DFT results

According to r²SCAN, TiSnS [P3m1] (remark: doubtful: it includes the strain energy of another functional's geometry) has a formation energy from the elements of -0.70 eV per atom.

At the LDA level, fluorite-type cobalt disilicide (+1% axial strain in the [111] direction) (remark: without LO-TO splitting) shows an ω_max(Γ) of 352 cm-1.

According to r²SCAN, SZO [Pm-3m, no. 221] (at p = 20 GPa) has a CBM effective mass of 0.47 m₀.

According to PBE0, cubic antiperovskite Ba3NAs (+0.5% axial strain in the [111] direction) has a calculated VBM–CBM gap of 0.86 eV.

At the SCAN level, TaWNbAsP2 [Cm] (remark: doubtful: it includes the strain energy of another functional's geometry) shows a formation energy from the elements of -0.62 eV per atom.

According to PBEsol, ordered Mg0.5Zn0.5O [Pmn2_1, no. 31] (+1% (001) biaxial strain, out-of-plane dimension fixed) has a mean nearest-neighbour (NN) spacing of 1.962 Å, a shortest bond length from O to its first coordination sphere of 1.960 Å and a distance from oxygen to the furthest atom in its first coordination sphere of 2.042 Å.

At the PBE level, CdMnO2 [R-3m] (-1.2% biaxial strain in the (0001) plane) shows an ε⊥ (normal to the (0001) plane) of 1.242 %.

According to PBE+D3(BJ), MgGa2GeN4 [I-4, no. 82] has a CBM effective mass of 0.18 m₀.

According to PBEsol, Mg5HgSTe2Se3 [Cm, no. 8] (+1.2% (100) biaxial strain) has a mean atomic volume of 28.4 Å³ per atom.

According to SevenNet-0 (machine-learned potential), ordered Y3Sc0.5Al0.5N4 [C2/m, no. 12] (remark: without LO-TO splitting) has an ω_max(Γ) of 609 cm-1.

According to PBEsol, SnSi5Ge6 [C2] (+1% biaxial strain in the (010) plane) has a mean atomic volume of 22.6 Å³ per atom.

At the LDA level, BaCu2Se2 [I4/mmm, no. 139] shows a formation energy from the elements of -0.90 eV per atom.

According to LDA, AgInCl4 [C2/m, no. 12] (remark: without LO-TO splitting) has an ω_max(Γ) of 292 cm-1.

At the PBE level, RuCu3 [R-3m, no. 166] shows an average DOS within approximately ±0.2 eV of the Fermi level of 0.767 states/eV per atom and a mean Fermi speed of 4.305 10⁵ m/s.

At the r²SCAN level, CdSn2ZnO4 [Pmm2] (remark: doubtful) shows a direction-averaged hole mass mh (harmonic mean) of 1.397 m₀.

According to PBE, Mn3Co3Al2N2 [Pmmm, no. 47] (lattice fixed to that of Mn3Co3Ga2N2) has an average DOS within approximately ±0.2 eV of the Fermi level of 0.786 states/eV per atom, a spin polarization near the Fermi level of -1.45 % and a maximum local spin moment of 0.959 Bohr magnetons.

At the r²SCAN level, ordered Al0.75In0.25As [P-43m, no. 215] shows a wavenumber of the lowest-lying optical phonon at the Brillouin zone centre (negative if imaginary) of 75.97 cm-1.

At the PBEsol level, ordered KTa0.5Nb0.5O3 [P4/mmm, no. 123] (-0.5% (110) biaxial strain) (remark: without LO-TO splitting) shows an ω_max(Γ) of 840 cm-1.

At the PBE+D3(BJ) level, PtS2 [P-3m1] shows a Hill-averaged shear modulus GH of 49.30 GPa, a Young's modulus E in the Hill approximation of 116.6 GPa, an elastic tensor component C11 of 231.3 GPa, an elastic tensor component C12 of 65.16 GPa, an elastic tensor component C13 of 31.73 GPa and an elastic tensor component C33 of 38.67 GPa.

According to r²SCAN, YCoGa5 [P4/mmm, no. 123] has an average DOS within approximately ±0.2 eV of the Fermi level of 0.252 states/eV per atom.

At the LDA level, delafossite cuprous aluminate [R-3m, no. 166] (+2.4% (0001) biaxial strain, out-of-plane dimension fixed) shows an E_strain of 12.90 meV atom⁻¹ and a mean biaxial stress (tension positive) of 8.490 GPa.

At the PET-OMat-S+D3(BJ) (machine-learned potential) level, tetradymite-type Sb2SeTe2 (+1.6% (0001) biaxial strain) shows an E_strain of 0.416 meV atom⁻¹ and a mean biaxial stress (tension positive) of 0.198 GPa.

According to PET-OMAD-S (machine-learned potential), ordered Hf0.5Zr0.5 [P-6m2, no. 187] (-4.5% (0001) biaxial strain) has a wavenumber of the lowest-lying optical phonon at the Brillouin zone centre (negative if imaginary) of 51.36 cm-1.

At the HSE06@PBE level, Ga2AlPAs2 [I-4m2, no. 119] (-2.4% (100) biaxial strain) shows a calculated smallest valence-to-conduction band gap at the same k-point of 1.843 eV.

At the PBE level, Pd2Ge [P6_3/mmc, no. 194] (at p = 6 GPa) shows an average DOS within approximately ±0.2 eV of the Fermi level of 0.516 states/eV per atom.

According to PBEsol, TiMo2Co2Si3 [Cmcm, no. 63] (at p = 6 GPa) has a mean atomic volume of 12.5 Å³ per atom.

According to PBE+D3(BJ), ordered In0.5Ga0.5S0.25Se0.75 [P3m1, no. 156] has a lattice parameter a of 3.856 Å, a c of 16.27 Å, a D_calc of 5.056 g/cm3 and a mean nearest-neighbour (NN) spacing of 2.539 Å.

At the rev-vdW-DF2 level, ScB5N6 [P3m1] (on the lattice of AlB5N6) (remark: doubtful: the average over energy may be far from the value at the Fermi level itself, and can even change the other way) shows an average DOS within approximately ±0.4 eV of the Fermi level of 0.103 states/eV per atom.

At the PBEsol level, MgInSe2I [P2/m, no. 10] shows a direction-averaged hole mass mh (harmonic mean) of 0.435 m₀.

According to SevenNet-l3i5 (machine-learned potential), ordered In0.5Ga0.5Te [I4/mcm, no. 140] (P = 4 GPa, initial space group P4/ncc) has a mean atomic volume of 27.4 Å³ per atom.

According to HSE06@PBE, sodium telluride [P6_3/mmc, no. 194] has a calculated VBM–CBM gap of 1.92 eV.

According to PBEsol0, anatase (titanium dioxide) (relaxed from anatase) has a calculated smallest valence-to-conduction band gap at the same k-point of 4.677 eV. When it is measured, the smallest direct gap is 3.5 eV (anatase).